Simulation summary

cubic diamond (C), point defect Y_{C}, in its lowest form at each charge / DFT (r2SCAN) (remark: the spin is unsure) / minimum principal component of the elastic dipole tensor, charge state +1, Fermi level at the valence band maximum (positive for expansion): 34.4 eV / intermediate principal double-force moment of the defect (elastic dipole, positive = expansive), charge +1, Fermi level at the top of the valence band: 47.1 eV / largest principal value of the elastic dipole tensor in charge state +1 with the Fermi level at the VBM (positive for lattice expansion): 64.0 eV
gaseous BF(NH2)2, name: diaminofluoroborane / B2GP-PLYP-D3(BJ)//ωB97X-D3(BJ) (remark: not checked against measurements) / adiabatic ionization energy: 9.64 eV
amorphous Si3N4 surface with 4.3 NH2 nm⁻² and 4.3 NH nm⁻², reaction [C11H19O2]* + HfCp(NMe2)3 → NMe2* + [C11H19O2]Hf(C5H5)(NMe2)2 (HfCp(NMe2)3 = (cyclopentadienyl)tris(dimethylamido)hafnium) at a full inhibitor layer of 2,2,6,6-tetramethyl-3,5-heptanedione (enol) (bound by Hthd + NH2* → C11H19O2* + NH3; 1.7 per nm²), less one molecule per cell,, 1.16 nm² cell, gas at 10 Pa / transition-state theory on HSE06-D3(BJ)//r²SCAN+rVV10 (remark: not checked against measurements; from a constrained structure, not a true saddle; its edge-sharing tetrahedra may be unusually reactive; one patch of a glass that a learned potential made; the reference layer relaxed to a lower form; the slab has a lower form; with estimated vibrations) / log10[k(250 °C)/s⁻¹] for the adsorbed precursor state reacting: -43.1
amorphous SiO2 with 4.1×10¹⁴ OH/cm², reaction O-H* + SiH2(NEt2)2 → O-SiH2(NEt2)* + HNEt2 (SiH2(NEt2)2 = bis(diethylamino)silane), 1.45 nm² cell / rev-vdW-DF2//r²SCAN+rVV10 (remark: not checked against measurements; one patch of a glass that a learned potential made; the reference surface relaxed to a lower form; the slab has a lower form) / adsorbed-product state energy with respect to the isolated reactants: -1.27 eV / reaction energy to the fully separated products, referenced to the separated reactants: -0.85 eV / reaction energy for desorption of the gaseous product: 0.42 eV
bulk Ge (Fd-3m) containing P_Ge defects at a site fraction of 1.56% (6.8×10²⁰ cm⁻³), periodic array of neutral dopants, at the undoped r2SCAN lattice, no spin-orbit coupling, conduction band edge taken at L / HSE06 on r²SCAN geometries (remark: not checked against measurements) / energy shift of the top of the valence band on doping, with the cores of the host atoms lined up: -0.070 eV / valence-band-edge spectral weight after doping: 99 % / projection of the VBM state onto P: 1.2 % / doping-induced conduction band edge shift (aligned at the host cores): -0.115 eV / band-unfolding weight of the CBM state: 96 % / phosphorus character of the conduction band edge: 2.2 %
Ca-Hf co-doped wurtzite GaN with 8.33% Ca and 8.33% Hf on the cation sites, (0001) film at -2% biaxial strain, one quasi-random Ga40Ca4Hf4N48 cell / r²SCAN+rVV10 / average Born effective charge of Ga perpendicular to the c axis: 2.64 e / mean Z*33 of Ga (3 ∥ c): 2.79 e / average Born effective charge of Ca perpendicular to the c axis: 2.22 e / mean Z*33 of Ca (3 ∥ c): 2.36 e / average Born effective charge of Hf perpendicular to the c axis: 3.59 e / mean Z*33 of Hf (3 ∥ c): 4.06 e
CsCl-type RhAl(110) under a thin melt-quenched SiO2 layer deposited with about 4 extra O atoms per nm², layer of 43 atoms per nm², mean of 2 samples, 100 Å² surface cell / PBEsol + Boltzmann transport (remark: the same calculation in r2SCAN missed its lab check on pure metals; a learned potential made the layer; a wider cell would probably scatter more) / complement of the specularity parameter, 1 - p (0 for specular scattering): 0.283 / resistivity increase due to surface scattering times film thickness, per surface, for thick films, averaged over the direction of current flow: 7.83 μΩ cm nm / resistivity size-effect coefficient per surface, Δρ × t, thick-film limit, transport along [001]: 8.90 μΩ cm nm / resistivity size-effect coefficient per surface, Δρ × t, thick-film limit, transport along [1-10]: 6.73 μΩ cm nm
gas-phase reaction SnHCl3 → SnHCl2 + Cl / a collision-limit estimate on ωB97M(2)//PBE0-D3(BJ) (remark: not checked against measurements) / upper limit of log10 k∞ (k∞ in s⁻¹) at 200 °C: -23.3 / upper limit of log10 k∞ (k∞ in s⁻¹) at 300 °C: -16.2 / upper limit of log10 k∞ (k∞ in s⁻¹) at 400 °C: -11.2
reaction Ti(CH3CH(CH3)O)2(NH)* + H* → Ti(CH3CH(CH3)O)(NH)* + CH3CH(CH3)OH* on N/Ti-terminated TiN(100) / rev-vdW-DF2 (remark: the saddle is only one stage's, and another may be higher; DFT didn't follow the whole path) / Ti-O bond length in the transition state (breaking bond): 3.35 Å / length of the forming O-H bond in the transition state: 1.01 Å / transition-state imaginary-mode wavenumber with immobile slab atoms, sign dropped: 36 cm⁻¹ / q_ads(TS), net Bader charge: -0.46 e / zero-point energy correction to the forward activation energy: 0.15 eV
gadolinium-doped ZrO2 in the polar Pca2_1 phase, Gd on 6.25% of cation sites with compensating V_O on 1.56% of O sites, stress-free, one quasi-random Zr30Gd2O63 cell / DFT (LDA) / average clamped static dielectric constant: 27.6 / static dielectric constant along the long a axis at fixed strain: 21.3 / static relative permittivity εr along the b axis at constant strain: 27.0 / polar-axis (c) static dielectric constant, strain-clamped: 34.6
aluminum at the coincidence-lattice interface of copper (111) with the nitrogen-terminated (0001) face of WC-type TaN, one solute atom per 0.66 nm², matched at 4:3 surface cells, rotated by 30°, TaN strained by -0.6% and -0.6% / DFT (r2SCAN) (remark: this method missed its lab check; an idealized interface, with no sites tried inside the TaN; the fracture surfaces are metastable) / Rice-Wang change in cleavage work per impurity atom (negative when embrittling), impurity left on the Cu side of the cleaved interface: 0.49 eV / W_sep(segregated) − W_sep(clean), solute on the Cu free surface: 0.12 J m⁻²
amorphous TiO2 with 4.1×10¹⁴ OH/cm², HfCl4 adsorbed on a full inhibitor layer of 3-hexyne (bound by hexyne + H* → C6H11*; 2.7 per nm²), 1.46 nm² cell / transition-state theory on rev-vdW-DF2//r²SCAN+rVV10 (remark: not checked against measurements; one patch of a glass that a learned potential made; with estimated vibrations) / activation energy of non-dissociative desorption at 250 °C (Arrhenius): 1.58 eV / common logarithm of k_des in s⁻¹ for the molecularly adsorbed species leaving intact at 150 °C: -1.0 / common logarithm of k_des in s⁻¹ for the molecularly adsorbed species leaving intact at 250 °C: 2.6 / common logarithm of k_des in s⁻¹ for the molecularly adsorbed species leaving intact at 350 °C: 5.1
AlN, point defect C_{i}, charge +4, C3v symmetry / RPBE at r²SCAN's lattice / average C–N bond length over 3 bonds to the defect C: 1.394 Å
Si(001)(2×1)-H, loss peak (mostly the Si-H stretch of SiH2 bonded to two Si; the higher in wavenumber of 2 such) in the infrared difference spectrum (after less before, reacting groups only, field normal to the surface, 20 cm-1 line width) of the step H* + H* → H2(g) (with both atoms from the first of two neighbouring top atoms that aren't dimerised (SiH-H and GeH-H); each site atom also has an outer H), 2.4 nm² cell / r²SCAN+rVV10 (remark: the product may have lower forms) / harmonic wavenumber: 2199 cm⁻¹
germanium (100) surface, initially bare with p(2×2) buckled dimers, with 12.5 × 10¹⁴ O atoms/cm² adsorbed, removal of one surface atom as GeO(g), 1.28 nm² cell / HSE06//r²SCAN+rVV10 (remark: not checked against measurements; a rebuilt layer, which a real surface needn't reach; an upper bound) / removal energy at the easiest site found, with any ligands taken from the surface: 2.49 eV
the gas-phase reaction SiH2Me2 + H2O → SiHMe2(OH) + H2 / ωB97M-V//PBE0-D3(BJ) / ΔrH(298 K): -86.9 kJ/mol / Gibbs energy change on reaction at 298 K and 1 bar: -82 kJ/mol / Gibbs energy change on reaction at 500 K and 1 bar: -80 kJ/mol / Gibbs energy change on reaction at 700 K and 1 bar: -78 kJ/mol
Al/Ir-terminated IrAl(110) with adsorbed Al(C2H5)F2 / r²SCAN+rVV10//rev-vdW-DF2 (remark: the same calculation in rev-vdW-DF2 missed its lab check on binding energies) / ΔG_ads (harmonic approximation, 200 °C, 10 Pa): -1.00 eV / ΔG_ads (harmonic approximation, 300 °C, 10 Pa): -0.72 eV / ΔG_ads (harmonic approximation, 400 °C, 10 Pa): -0.44 eV
amorphous HfO2 with 6.7 OH per nm², reaction O-[C4H12NSi]* + HfCp2Me2 → O-Hf(C5H5)2Me* + [C4H12NSi]Me (HfCp2Me2 = bis(cyclopentadienyl)dimethylhafnium) at a full inhibitor layer of bis(dimethylamino)dimethylsilane (bound by SiMe2(NMe2)2 + H* → SiC4H12N* + C2H7N; 1.7 per nm²), 1.19 nm² cell / optB88-vdW//r²SCAN+rVV10 (remark: not checked against measurements; a higher saddle may lie on the way; from a constrained structure, not a true saddle; one patch of a glass that a learned potential made) / TS energy relative to separated reactants: 2.56 eV / ΔE‡ (from the adsorbed state): 3.38 eV
S substituting for Al at the Σ5 (310)[001] symmetric tilt grain boundary in CsCl-type NiAl, substituting on the most open Al site, one solute atom per 0.78 nm² / DFT (r2SCAN) (remark: not checked against measurements) / impurity segregation energy with respect to a substitutional lattice site in bulk NiAl (negative if bound): -0.83 eV
the reaction W((CH3)3CN)* → W* + (CH3)3CN* on W(110) / rev-vdW-DF2 (remark: the saddle has no imaginary mode on a rigid slab; the path may not begin at the reactant's pose) / W-C bond length in the transition state (breaking bond): 2.77 Å / q_ads(TS), net Bader charge: -1.04 e / zero-point energy correction to the forward activation energy: -0.02 eV
Ti(CH3C(CH2)CH3)Cl3 adsorbed on Al-terminated γ-TiAl(110) / optB88-vdW//rev-vdW-DF2 (remark: the same calculation in rev-vdW-DF2 missed its lab check; some starts fell apart, so it may be short-lived) / ΔEf [Ti(s), CH4(g), HCl(g), H2(g) reference]: -3.00 eV
(110) face of bare molybdenum, ordered monolayer of the carboxylic acid C7H6O2 (R-COOH → RCOO* + ½ H2, R = phenyl), 4.09 molecules per nm², 2 per cell / BEEF-vdW on rev-vdW-DF2 geometries (remark: not checked against measurements; a carboxylate has bent over, and binds through its carbon too) / reaction energy per molecule relative to the uncoated surface and gas-phase molecules (negative = favorable): -1.92 eV
amorphous InGaZnO4 (cooled at 270 K/ps), O atom (bonded to 3 In at 2.04 to 2.08 Å), defect-free, quenched sample 2 / DFT (r2SCAN) (remark: such values missed their lab check; a learned potential made the glass) / C_Q (e²qQ/h) of ¹⁷O: 4.54 MHz / quadrupolar asymmetry: 0.14
aqueous cleavage of the Si-Si bond of SiF-Si under the dimer of a nine-atom cage cut from Si(100) and capped with H (a cluster model of silicon) by F⁻, 3 further explicit waters, etchant at 1 mol/L, associative path / ωB97M-V/SMD//B3LYP-D4 (remark: this method missed its lab check) / E_elec(PC) rel. to isolated reactants: -158.0 kJ/mol
gas-phase reaction W(OMe)5 → WH(OMe)4 + HCHO / ωB97M-V//PBE0-D3(BJ) (remark: not checked against measurements; the functionals disagree widely) / Δ‡H at 298 K (one step): 202.6 kJ/mol / one-step free-energy barrier, ΔG‡, at T = 298 K and p = 1 bar: 210 kJ/mol / one-step free-energy barrier, ΔG‡, at T = 500 K and p = 1 bar: 213 kJ/mol / one-step free-energy barrier, ΔG‡, at T = 700 K and p = 1 bar: 215 kJ/mol
an isolated pair of neutral Na and Tc atoms, lowest electronic state found / scalar-relativistic r²SCAN / highest occupied molecular orbital energy at a separation of 0.5 Å: -5.00 eV / highest occupied molecular orbital energy at a separation of 0.6 Å: -5.14 eV / highest occupied molecular orbital energy at a separation of 0.7 Å: -4.89 eV / highest occupied molecular orbital energy at a separation of 0.8 Å: -4.34 eV / highest occupied molecular orbital energy at a separation of 0.9 Å: -3.87 eV / highest occupied molecular orbital energy at a separation of 1 Å: -4.34 eV
ZnSe (F-43m), anti-phase boundary on the (110) plane, after sliding sideways from the ideal structure, under 2% tensile biaxial strain in the plane / LDA on r²SCAN geometries (remark: not checked against measurements) / planar fault energy: 1726 mJ/m²
(2×2)-O_hcp/Ru(0001) at θ_O = 0.25, C atom (in C4H10Ga; bonded to 3 H and C; one of 2 alike) of reacted GaEt3 (split into C4H10Ga (on Ru) and C2H5 (on Ru)), coverage 0.99 per nm² / PBEsol ΔSCF on r²SCAN+rVV10 geometries (remark: its lab check passed, but had no case like this; other products may be lower) / C 1s XPS peak position on a Fermi-referenced binding-energy scale calibrated with one measured line: 284.07 eV
gaseous ZnEt(iPr), name: ethyl(isopropyl)zinc / r²SCAN-D4//ωB97X-D3(BJ) (remark: not checked against measurements; more diffuse functions might bind the anion more; the ion is at best metastable) / adiabatic electron affinity (AEA): -0.29 eV / vertical detachment energy of the anion: 0.26 eV
O vacancy with added N near the amorphous Al2O3/amorphous In3GaZn2O8 interface, 0.4 Å into the amorphous In3GaZn2O8 from interface 1 / hybrid DFT (HSE06) (remark: one site in one model; a lower structure may be missing; not checked against measurements) / reaction energy of passivation with N2 as the atomic reservoir, EF at midgap of amorphous In3GaZn2O8 (negative if exothermic): 4.86 eV / energy change on passivation from NH3, evolving 3/2 H2, with the Fermi level at midgap of amorphous In3GaZn2O8 (exothermic < 0): 5.97 eV
Ta(N(CH3)2)2 adsorbed on Al-terminated Al3Ta(110) / RPBE//rev-vdW-DF2 (remark: the same calculation in rev-vdW-DF2 missed its lab check) / ΔEf [Ta(s), CH4(g), NH3(g), H2(g) reference]: 4.69 eV
GaN, Zn–vacancy pair moving on the Ga sublattice, path: the lowest for long-range travel within one plane, charge -4 / DFT (r2SCAN) (remark: the pair may not be bound; a rival form or path lies close; not checked against measurements) / lowest eigenvalue of the saddle-point elastic dipole tensor relative to the orientation-averaged ground state (positive for lattice expansion): -11.4 eV / middle eigenvalue of ΔP = P_saddle − ⟨P_ground state⟩, with ⟨ ⟩ the average over orientations (positive for lattice expansion): -2.7 eV / ΔP_max, largest principal elastic dipole of the transition state after subtracting the orientation-averaged ground-state dipole (positive for dilatation of the crystal): 5.5 eV